First-principles data

According to r2SCAN+rVV10, dugganite-type Pb3Zn3V2TeO14 has an incompressibility of 70 GPa.
According to r2SCAN, the (110) tetragonal Mg7Pt2Au2 surface (I4/mmm) has a WF of 4.14 eV.
At the r2SCAN level, rhombohedral YAgAl2 (R-3m) shows an Ep,mid/Ep,max of the three principal plasma energies of 1, a fraction of incident solar radiation absorbed by a flat surface of 42 %, a T_vis (daylight, 10 nm thick film) of 22 %, a localised surface plasmon Q factor (−ε1/ε2) for 633 nm light of 0.00, an optical reflectivity at a wavelength of 633 nm of 52 % and a difference in reflectivity between polarization directions at a wavelength of 633 nm of 5 points.
According to LDA, NaCoAs (P4/nmm) has a shear modulus μ of 34 GPa and an E-modulus of 84 GPa.